Crystal, Symmetry, Functional, Energy of formation [eV per atom]
Ir10NiAg, I4/mmm, GGA-PBEsol, 0.12